Simulation summary

compound & symmetry & system & method & remark & result \\
\hline
scandium aluminate (ScAlO$_{3}$) & Pm$\bar{3}$m, no. 221 & - & PBE & - & hole mass (harmonic mean over directions) 0.638 m_e \\
CaCd$_{2}$ZnO$_{4}$ & P3m1, no. 156 & - & PBEsol & - & hole mass (harmonic mean over directions) 0.929 m_e \\
BST50 (BaSrTi$_{2}$O$_{6}$) & Amm2, no. 38 & +1.2% [010]/[001] shear strain & PBE & doubtful & hole mass (harmonic mean over directions) 1.253 m_e \\
InGa$_{3}$Al$_{2}$N$_{6}$ & Cm, no. 8 & -1% [010] uniaxial strain & PBEsol & doubtful & hole mass (harmonic mean over directions) 0.589 m_e \\
Zn6GaAl3O12 & Cm & +1% biaxial strain in the (001) plane & PBEsol & - & hole mass (harmonic mean over directions) 1.243 m_e; energy relative to the unstrained cell 1.370 meV/atom; mean in-plane stress, positive in tension 2.286 GPa \\
Ga$_{2}$AlBN$_{4}$ & P3m1, no. 156 & - & optB88-vdW & - & hole mass (harmonic mean over directions) 0.856 m_e \\
BaCaZr$_{2}$O$_{6}$ & Pm, no. 6 & - & RPBE & - & hole mass (harmonic mean over directions) 1.681 m_e \\
MgCdPb2O4 & P4mm & - & r2SCAN & doubtful & hole mass (harmonic mean over directions) 0.961 m_e \\
Cd$_{4}$SiS$_{6}$ & Cc, no. 9 & +3.6% [010]/[100] shear strain & PBEsol & - & hole mass (harmonic mean over directions) 0.873 m_e; energy relative to the unstrained cell 1.700 meV/atom; shear stress 0.676 GPa \\
KSrCO$_{3}$F & P$\bar{6}$m2, no. 187 & - & PBEsol & doubtful & hole mass (harmonic mean over directions) 1.642 m_e \\
fluorite cadmium fluoride & - & - & revPBE & - & hole mass (harmonic mean over directions) 2.769 m_e \\
WMo$_{3}$S$_{3}$Te$_{5}$ & Pm, no. 6 & +1.6% biaxial strain parallel to (001) & rev-vdW-DF2 & - & hole mass (harmonic mean over directions) 1.436 m_e; energy relative to the unstrained cell 6.163 meV/atom; mean in-plane stress, positive in tension 2.722 GPa \\
Cs2Sn2Cl3Br3 & P4mm & - & PBE & - & hole mass (harmonic mean over directions) 0.075 m_e; energy relative to the P-4m2 order -1.019 meV/atom \\
Mg$_{5}$ZnO$_{6}$ & P31m, no. 157 & +3% biaxial strain parallel to (10$\bar{1}$0) & PBEsol & doubtful & hole mass (harmonic mean over directions) 1.267 m_e \\
K$_{6}$ZnS$_{4}$ & P6$_{3}$mc, no. 186 & +1.5% [11$\bar{2}$0] uniaxial strain & LDA & doubtful & hole mass (harmonic mean over directions) 1.224 m_e \\
α-CsSnI3 & Pm-3m & +2.4% uniaxial strain along [111], other dimensions held & PBEsol & doubtful: the gap is so narrow that the bands may be inverted & hole mass (harmonic mean over directions) 0.027 m_e \\
hafnium titanate (HfTiO$_{4}$) & Pmn2$_{1}$, no. 31 & - & vdW-DF-C09 & - & hole mass (harmonic mean over directions) 1.960 m_e \\
HfTi3O8 & C2/m & +2% biaxial strain in the (100) plane & PBE & - & hole mass (harmonic mean over directions) 2.506 m_e \\
LiAsP$_{3}$O$_{10}$H & C2, no. 5 & - & r2SCAN & - & hole mass (harmonic mean over directions) 1.193 m_e \\
orthorhombic ZnGeN2 & Pna21 & -3% biaxial strain in the (001) plane & PBEsol & - & hole mass (harmonic mean over directions) 0.492 m_e; mean in-plane stress, positive in tension -13.21 GPa \\
LaZnPO & P4/nmm, no. 129 & - & PW91 & - & hole mass (harmonic mean over directions) 0.419 m_e \\
Ga$_{5}$P$_{2}$As$_{3}$ & I$\bar{4}$m2, no. 119 & - & PBE & - & hole mass (harmonic mean over directions) 0.109 m_e \\
Sr$_{2}$ZnH$_{6}$ & I4/mmm, no. 139 & - & PBEsol & - & hole mass (harmonic mean over directions) 0.250 m_e \\
hexagonal Y2O2S & P-3m1 & +1% biaxial strain in the (11-20) plane & LDA & - & hole mass (harmonic mean over directions) 0.913 m_e \\
KBe$_{2}$BO$_{3}$F$_{2}$ & R32, no. 155 & under uniaxial strain of +1.6% in the [11$\bar{2}$0] direction, other dimensions fixed & mBJ & - & hole mass (harmonic mean over directions) 4.156 m_e \\
Na3H6NbO7 & R3 & on the lattice of Na3H6VO7 & PBE & doubtful & hole mass (harmonic mean over directions) 7.369 m_e \\
In$_{3}$Se$_{2}$S & Cm, no. 8 & +1% biaxial strain parallel to (100) & LDA & - & hole mass (harmonic mean over directions) 0.107 m_e; energy relative to the unstrained cell 1.042 meV/atom; mean in-plane stress, positive in tension 0.594 GPa \\
K$_{2}$AgNbS$_{4}$ & Fddd, no. 70 & - & PBE & - & hole mass (harmonic mean over directions) 1.523 m_e \\
GeSi3O8 & C2/m & +1.5% biaxial strain in the (100) plane & PBE & - & hole mass (harmonic mean over directions) 1.311 m_e; mean in-plane stress, positive in tension 7.635 GPa \\
InYAl$_{2}$N$_{4}$ & P$\bar{4}$2m, no. 111 & +1.5% biaxial strain parallel to (110) & PBEsol & - & hole mass (harmonic mean over directions) 1.432 m_e \\
GaAl$_{2}$B$_{2}$N$_{5}$ & Cm, no. 8 & under uniaxial strain of +2% in the [001] direction, other dimensions fixed & PBEsol & doubtful & hole mass (harmonic mean over directions) 0.809 m_e \\
GaAlO$_{3}$ & Cm, no. 8 & +1% equibiaxial strain in (001), other strain components zero & PBE+D3(BJ) & - & hole mass (harmonic mean over directions) 4.368 m_e \\